crystal; system; functional; remark; result
As on Si's site near the interface of SiO2 on the polar faces of 4H-SiC; 2.5 Å into the amorphous SiO2 from interface 2, the C face, (000-1), of 4H-SiC against SiO2, at a site bonded to 1 C + 3 O; HSE06 hybrid DFT; "one site in one model; this method missed its lab check"; isotropic C-13 hyperfine parameter of the atom with the largest spin population, charge 0 108.0 MHz
C_i near the a-Al2O3/a-InGaZn4O7 interface; 3.5 Å into the amorphous InGaZn4O7 from interface 2, bonded to 3 O at charge +4, bonded to 1 In + 2 O at charge +2; HSE06 hybrid DFT; "one site in one model; this method missed its lab check"; isotropic C-13 hyperfine parameter of the atom with the largest spin population, charge +3 252.4 MHz